formula & space group & functional & result \\
\hline
Mg$_{16}$Al$_{13}$ intermetallic & R3m & r2SCAN meta-GGA & ħω_p 4.15 eV; Fermi-surface rms average of v$_{F}$ 6.37 ×10⁵ m/s; electrical resistivity times electron MFP 20.1 ×10⁻¹⁶ Ω m²; minimum unscreened plasma frequency 3.81 eV; maximum Drude plasma frequency 4.31 eV; ρ × λ (best axis) 19.0 ×10⁻¹⁶ Ω m² \\
Zr$_{2}$Al$_{3}$ intermetallic & Fdd2 & r2SCAN meta-GGA & ħω_p 3.15 eV; Fermi-surface rms average of v$_{F}$ 3.83 ×10⁵ m/s; electrical resistivity times electron MFP 20.1 ×10⁻¹⁶ Ω m²; minimum unscreened plasma frequency 2.46 eV; maximum Drude plasma frequency 3.92 eV; ρ × λ (best axis) 13.9 ×10⁻¹⁶ Ω m² \\
HoIr & Pm-3m & r2SCAN meta-GGA & ħω_p 3.85 eV; Fermi-surface rms average of v$_{F}$ 6.50 ×10⁵ m/s; electrical resistivity times electron MFP 25.9 ×10⁻¹⁶ Ω m² \\
SrCu6Sn2 & P4/mmm & r2SCAN meta-GGA & ħω_p 5.29 eV; Fermi-surface rms average of v$_{F}$ 7.93 ×10⁵ m/s; electrical resistivity times electron MFP 14.5 ×10⁻¹⁶ Ω m²; minimum unscreened plasma frequency 4.89 eV; maximum Drude plasma frequency 5.48 eV; ρ × λ (best axis) 13.3 ×10⁻¹⁶ Ω m² \\
Ca2FeIr3Ge4 & P-4m2 & r2SCAN meta-GGA & ħω_p 2.97 eV; Fermi-surface rms average of v$_{F}$ 3.55 ×10⁵ m/s; electrical resistivity times electron MFP 21.5 ×10⁻¹⁶ Ω m²; minimum unscreened plasma frequency 1.45 eV; maximum Drude plasma frequency 3.49 eV; ρ × λ (best axis) 15.9 ×10⁻¹⁶ Ω m² \\
lanthanum platinum telluride La$_{2}$Pt$_{2}$Te & P4/mbm & r2SCAN+rVV10 & ħω_p 3.12 eV; Fermi-surface rms average of v$_{F}$ 5.51 ×10⁵ m/s; electrical resistivity times electron MFP 29.0 ×10⁻¹⁶ Ω m²; minimum unscreened plasma frequency 3.03 eV; maximum Drude plasma frequency 3.17 eV; ρ × λ (best axis) 27.6 ×10⁻¹⁶ Ω m² \\
Ba$_{2}$PdCu$_{3}$Sn$_{4}$ intermetallic & P$\bar{4}$m2 & r2SCAN meta-GGA & ħω_p 4.49 eV; Fermi-surface rms average of v$_{F}$ 6.34 ×10⁵ m/s; electrical resistivity times electron MFP 16.3 ×10⁻¹⁶ Ω m²; minimum unscreened plasma frequency 2.56 eV; maximum Drude plasma frequency 5.20 eV; ρ × λ (best axis) 12.4 ×10⁻¹⁶ Ω m² \\
Cs2NpV3F12 & C2/m & r2SCAN+U & ħω_p 0.55 eV; Fermi-surface rms average of v$_{F}$ 0.67 ×10⁵ m/s; electrical resistivity times electron MFP 119 ×10⁻¹⁶ Ω m²; minimum unscreened plasma frequency 0.17 eV; maximum Drude plasma frequency 0.78 eV; ρ × λ (best axis) 62.3 ×10⁻¹⁶ Ω m² \\
palladium copper arsenide PdCu$_{14}$As & Amm2 & r2SCAN meta-GGA & ħω_p 4.78 eV; Fermi-surface rms average of v$_{F}$ 5.53 ×10⁵ m/s; electrical resistivity times electron MFP 12.9 ×10⁻¹⁶ Ω m²; minimum unscreened plasma frequency 4.62 eV; maximum Drude plasma frequency 4.90 eV; ρ × λ (best axis) 12.3 ×10⁻¹⁶ Ω m² \\
holmium manganese silicide HoMn$_{2}$Si$_{2}$ & I4/mmm & r2SCAN meta-GGA & ħω_p 3.35 eV; Fermi-surface rms average of v$_{F}$ 4.28 ×10⁵ m/s; electrical resistivity times electron MFP 19.0 ×10⁻¹⁶ Ω m²; minimum unscreened plasma frequency 3.23 eV; maximum Drude plasma frequency 3.60 eV; ρ × λ (best axis) 17.8 ×10⁻¹⁶ Ω m² \\
Ba2Ir2Ge2B & C2/m & r2SCAN meta-GGA & ħω_p 3.06 eV; Fermi-surface rms average of v$_{F}$ 5.08 ×10⁵ m/s; electrical resistivity times electron MFP 27.9 ×10⁻¹⁶ Ω m²; minimum unscreened plasma frequency 1.77 eV; maximum Drude plasma frequency 4.24 eV; ρ × λ (best axis) 15.1 ×10⁻¹⁶ Ω m² \\
Ba5Ga5Sn & P-6m2 & r2SCAN meta-GGA & ħω_p 2.41 eV; Fermi-surface rms average of v$_{F}$ 3.85 ×10⁵ m/s; electrical resistivity times electron MFP 36.0 ×10⁻¹⁶ Ω m²; minimum unscreened plasma frequency 2.19 eV; maximum Drude plasma frequency 2.51 eV; ρ × λ (best axis) 34.1 ×10⁻¹⁶ Ω m² \\
V$_{3}$ICl$_{7}$ & P3m1 & r2SCAN+U+rVV10 & ħω_p 0.47 eV; Fermi-surface rms average of v$_{F}$ 0.90 ×10⁵ m/s; electrical resistivity times electron MFP 216 ×10⁻¹⁶ Ω m²; minimum unscreened plasma frequency 0.02 eV; maximum Drude plasma frequency 0.57 eV; ρ × λ (best axis) 144 ×10⁻¹⁶ Ω m² \\
BaMgZnSn2 & I-4m2 & r2SCAN meta-GGA & ħω_p 2.23 eV; Fermi-surface rms average of v$_{F}$ 5.47 ×10⁵ m/s; electrical resistivity times electron MFP 57.3 ×10⁻¹⁶ Ω m²; minimum unscreened plasma frequency 1.94 eV; maximum Drude plasma frequency 2.37 eV; ρ × λ (best axis) 53.3 ×10⁻¹⁶ Ω m² \\
Mg$_{3}$Au intermetallic & P6$_{3}$cm & r2SCAN meta-GGA & ħω_p 5.13 eV; Fermi-surface rms average of v$_{F}$ 8.72 ×10⁵ m/s; electrical resistivity times electron MFP 17.4 ×10⁻¹⁶ Ω m²; minimum unscreened plasma frequency 4.38 eV; maximum Drude plasma frequency 5.47 eV; ρ × λ (best axis) 16.2 ×10⁻¹⁶ Ω m² \\
ytterbium nickel phosphide Yb$_{2}$Ni$_{12}$P$_{7}$ & P$\bar{6}$ & r2SCAN meta-GGA & ħω_p 2.20 eV; Fermi-surface rms average of v$_{F}$ 1.69 ×10⁵ m/s; electrical resistivity times electron MFP 18.7 ×10⁻¹⁶ Ω m²; minimum unscreened plasma frequency 1.70 eV; maximum Drude plasma frequency 2.95 eV; ρ × λ (best axis) 11.2 ×10⁻¹⁶ Ω m² \\
YMgAu$_{4}$Al$_{2}$ intermetallic & R$\bar{3}$m & r2SCAN meta-GGA & ħω_p 5.91 eV; Fermi-surface rms average of v$_{F}$ 8.24 ×10⁵ m/s; electrical resistivity times electron MFP 12.2 ×10⁻¹⁶ Ω m²; minimum unscreened plasma frequency 4.97 eV; maximum Drude plasma frequency 6.32 eV; ρ × λ (best axis) 11.0 ×10⁻¹⁶ Ω m² \\
Ba$_{2}$PdAuAl$_{6}$ intermetallic & R$\bar{3}$m & r2SCAN meta-GGA & ħω_p 3.13 eV; Fermi-surface rms average of v$_{F}$ 6.08 ×10⁵ m/s; electrical resistivity times electron MFP 32.0 ×10⁻¹⁶ Ω m²; minimum unscreened plasma frequency 3.12 eV; maximum Drude plasma frequency 3.14 eV; ρ × λ (best axis) 31.1 ×10⁻¹⁶ Ω m² \\
HfSiSe & P4/nmm & r2SCAN meta-GGA & ħω_p 3.45 eV; Fermi-surface rms average of v$_{F}$ 7.45 ×10⁵ m/s; electrical resistivity times electron MFP 33.4 ×10⁻¹⁶ Ω m²; minimum unscreened plasma frequency 1.24 eV; maximum Drude plasma frequency 4.13 eV; ρ × λ (best axis) 23.9 ×10⁻¹⁶ Ω m² \\
Mg8NiGa2 & C2/m & r2SCAN meta-GGA & ħω_p 4.89 eV; Fermi-surface rms average of v$_{F}$ 7.41 ×10⁵ m/s; electrical resistivity times electron MFP 16.3 ×10⁻¹⁶ Ω m²; minimum unscreened plasma frequency 4.45 eV; maximum Drude plasma frequency 5.30 eV; ρ × λ (best axis) 14.3 ×10⁻¹⁶ Ω m² \\
magnesium platinum germanide Mg$_{8}$Pt$_{2}$Ge & Immm & r2SCAN meta-GGA & ħω_p 4.85 eV; Fermi-surface rms average of v$_{F}$ 6.93 ×10⁵ m/s; electrical resistivity times electron MFP 15.6 ×10⁻¹⁶ Ω m²; minimum unscreened plasma frequency 4.36 eV; maximum Drude plasma frequency 5.48 eV; ρ × λ (best axis) 12.1 ×10⁻¹⁶ Ω m² \\
bismuth magnesium titanium oxide BiMgTiO$_{5}$ & P2$_{1}$/c & r2SCAN meta-GGA & ħω_p 0.85 eV; Fermi-surface rms average of v$_{F}$ 1.59 ×10⁵ m/s; electrical resistivity times electron MFP 120 ×10⁻¹⁶ Ω m²; minimum unscreened plasma frequency 0.35 eV; maximum Drude plasma frequency 1.12 eV; ρ × λ (best axis) 73.3 ×10⁻¹⁶ Ω m² \\
Cs4AuSe & I41/amd & r2SCAN meta-GGA & ħω_p 1.17 eV; Fermi-surface rms average of v$_{F}$ 2.57 ×10⁵ m/s; electrical resistivity times electron MFP 99.0 ×10⁻¹⁶ Ω m²; minimum unscreened plasma frequency 0.72 eV; maximum Drude plasma frequency 1.34 eV; ρ × λ (best axis) 77.8 ×10⁻¹⁶ Ω m² \\
zirconium iridium silicide Zr$_{2}$IrSi$_{2}$ & Immm & r2SCAN meta-GGA & ħω_p 3.48 eV; Fermi-surface rms average of v$_{F}$ 3.77 ×10⁵ m/s; electrical resistivity times electron MFP 16.6 ×10⁻¹⁶ Ω m²; minimum unscreened plasma frequency 2.73 eV; maximum Drude plasma frequency 4.44 eV; ρ × λ (best axis) 10.6 ×10⁻¹⁶ Ω m² \\
Ca4HfNb3N8 & R-3m & r2SCAN meta-GGA & ħω_p 4.16 eV; Fermi-surface rms average of v$_{F}$ 5.23 ×10⁵ m/s; electrical resistivity times electron MFP 15.7 ×10⁻¹⁶ Ω m²; minimum unscreened plasma frequency 3.20 eV; maximum Drude plasma frequency 4.57 eV; ρ × λ (best axis) 13.2 ×10⁻¹⁶ Ω m² \\
ScTiCu$_{4}$ZnAl & P4/mmm & r2SCAN meta-GGA & ħω_p 4.15 eV; Fermi-surface rms average of v$_{F}$ 5.19 ×10⁵ m/s; electrical resistivity times electron MFP 15.6 ×10⁻¹⁶ Ω m²; minimum unscreened plasma frequency 4.10 eV; maximum Drude plasma frequency 4.24 eV; ρ × λ (best axis) 15.6 ×10⁻¹⁶ Ω m² \\
RhPdPt intermetallic & Pmmn & r2SCAN meta-GGA & ħω_p 6.26 eV; Fermi-surface rms average of v$_{F}$ 3.75 ×10⁵ m/s; electrical resistivity times electron MFP 5.53 ×10⁻¹⁶ Ω m²; minimum unscreened plasma frequency 5.58 eV; maximum Drude plasma frequency 6.60 eV; ρ × λ (best axis) 4.93 ×10⁻¹⁶ Ω m² \\
Ta$_{2}$Pd$_{9}$Cu intermetallic & P4/mmm & r2SCAN meta-GGA & ħω_p 2.97 eV; Fermi-surface rms average of v$_{F}$ 4.51 ×10⁵ m/s; electrical resistivity times electron MFP 28.5 ×10⁻¹⁶ Ω m²; minimum unscreened plasma frequency 2.14 eV; maximum Drude plasma frequency 3.31 eV; ρ × λ (best axis) 22.7 ×10⁻¹⁶ Ω m² \\
Sc8IrGa2 & C2/m & r2SCAN meta-GGA & ħω_p 1.30 eV; Fermi-surface rms average of v$_{F}$ 1.75 ×10⁵ m/s; electrical resistivity times electron MFP 56.1 ×10⁻¹⁶ Ω m²; minimum unscreened plasma frequency 0.90 eV; maximum Drude plasma frequency 1.55 eV; ρ × λ (best axis) 40.5 ×10⁻¹⁶ Ω m² \\
Ti$_{4}$FeRh$_{5}$ intermetallic & P4/mmm & r2SCAN meta-GGA & ħω_p 4.30 eV; Fermi-surface rms average of v$_{F}$ 3.43 ×10⁵ m/s; electrical resistivity times electron MFP 9.58 ×10⁻¹⁶ Ω m²; minimum unscreened plasma frequency 2.29 eV; maximum Drude plasma frequency 5.01 eV; ρ × λ (best axis) 7.09 ×10⁻¹⁶ Ω m² \\
YSc$_{3}$Au$_{2}$ intermetallic & Pmc2$_{1}$ & r2SCAN meta-GGA & ħω_p 1.94 eV; Fermi-surface rms average of v$_{F}$ 2.32 ×10⁵ m/s; electrical resistivity times electron MFP 35.2 ×10⁻¹⁶ Ω m²; minimum unscreened plasma frequency 1.53 eV; maximum Drude plasma frequency 2.41 eV; ρ × λ (best axis) 26.8 ×10⁻¹⁶ Ω m² \\
Ce2PS & I41/amd & r2SCAN meta-GGA & ħω_p 3.49 eV; Fermi-surface rms average of v$_{F}$ 4.86 ×10⁵ m/s; electrical resistivity times electron MFP 20.5 ×10⁻¹⁶ Ω m²; minimum unscreened plasma frequency 3.18 eV; maximum Drude plasma frequency 3.63 eV; ρ × λ (best axis) 18.7 ×10⁻¹⁶ Ω m² \\